compound, symmetry, case, functional, remark, result
rock-salt TiC, Fm-3m, +1.5% biaxial strain in the (001) plane, GFN1-xTB (tight binding), -, lowest optical phonon at the zone centre (negative if imaginary) 333.4 cm⁻¹
PAsO4, Cmcm, -, SevenNet-0 (machine-learned potential), -, lowest optical phonon at the zone centre (negative if imaginary) -260.0 cm⁻¹
W2Mo2Se5Te3, P3m1, -, PET-OMat-S+D3(BJ) (machine-learned potential), -, lowest optical phonon at the zone centre (negative if imaginary) 14.79 cm⁻¹
Hg4S3Se, P3m1, -, PBE, -, lowest optical phonon at the zone centre (negative if imaginary) 19.59 cm⁻¹
cobalt nickel carbide (CoNiC2), Amm2, -, MACE-MPA-0 (machine-learned potential), -, lowest optical phonon at the zone centre (negative if imaginary) -81.49 cm⁻¹
K2Ge2Se5, C2/c, -, PET-OMat-S (machine-learned potential), doubtful: it relaxed to a cell whose proportions differ from the given one's by over 8%, lowest optical phonon at the zone centre (negative if imaginary) 21.92 cm⁻¹
intermetallic Cu3Sn, P6_3/mmc, uniaxial strain ∥ [1-100]: -1.5%, PBEsol, -, lowest optical phonon at the zone centre (negative if imaginary) 85.91 cm⁻¹
cadmium zinc sulfide (CdZnS2), P-4m2, -, PBEsol, -, lowest optical phonon at the zone centre (negative if imaginary) 61.86 cm⁻¹; mean electronic relative permittivity 6.277
InGaSSe, P3m1, "(0001) in-plane biaxial strain of +3.6%, no out-of-plane cell relaxation", PBE+D3(BJ), -, lowest optical phonon at the zone centre (negative if imaginary) 17.99 cm⁻¹
gallium aluminum phosphide (Ga3AlP4), Pmm2, -, PBEsol, -, lowest optical phonon at the zone centre (negative if imaginary) 90.14 cm⁻¹; mean electronic relative permittivity 10.03; long-wavelength refractive index (mean over directions) 3.168
intermetallic MnFe2, P-3m1, "(0001) in-plane biaxial strain of -4.5%, no out-of-plane cell relaxation", r²SCAN, -, lowest optical phonon at the zone centre (negative if imaginary) 169.2 cm⁻¹
intermetallic W2Mo3, Fmmm, -, EAM (force field), -, lowest optical phonon at the zone centre (negative if imaginary) 85.65 cm⁻¹
zirconium vanadium carbide (ZrVC2), R-3m, -, PBEsol, -, lowest optical phonon at the zone centre (negative if imaginary) 189.8 cm⁻¹
Ge2SSe3, C2, uniaxial strain ∥ [001]: +1.6%, PET-MAD-S 1.6 (machine-learned potential), -, lowest optical phonon at the zone centre (negative if imaginary) 60.90 cm⁻¹
intermetallic Fe3Rh, Fm-3m, -, PBEsol, -, lowest optical phonon at the zone centre (negative if imaginary) 219.5 cm⁻¹
titanium monosilicide, Cmmm, "(100) in-plane biaxial strain of +2.4%, no out-of-plane cell relaxation", PBE, -, lowest optical phonon at the zone centre (negative if imaginary) 80.61 cm⁻¹
zirconium tungsten telluride (ZrWTe4), Pc, -, PET-MAD-S 1.6 (machine-learned potential), -, lowest optical phonon at the zone centre (negative if imaginary) 27.24 cm⁻¹
tungsten molybdenum sulfide (WMoS4), -, "two-dimensional crystal, -2% in-plane biaxial strain", Stillinger-Weber (force field), -, lowest optical phonon at the zone centre (negative if imaginary) 143.0 cm⁻¹
strontium ruthenium arsenide (SrRu2As2), I4/mmm, -, SevenNet-0 (machine-learned potential), -, lowest optical phonon at the zone centre (negative if imaginary) 50.62 cm⁻¹
titanium mononitride, -, "(001) in-plane biaxial strain of +3.6%, no out-of-plane cell relaxation", PBE, -, lowest optical phonon at the zone centre (negative if imaginary) 397.9 cm⁻¹
HfSi5N8, Pm, -, SevenNet-0 (machine-learned potential), -, lowest optical phonon at the zone centre (negative if imaginary) 64.92 cm⁻¹
NiAs-type SnCu, P6_3/mmc, -, PBE, -, lowest optical phonon at the zone centre (negative if imaginary) 104.8 cm⁻¹
niobium tungsten sulfide (NbWS4), P-6m2, biaxially strained by +4.5% in the (0001) plane, vdW-DF2, -, lowest optical phonon at the zone centre (negative if imaginary) 16.67 cm⁻¹
intermetallic Zr3Al, Pm-3n, -, PET-OMat-S (machine-learned potential), -, lowest optical phonon at the zone centre (negative if imaginary) 102.4 cm⁻¹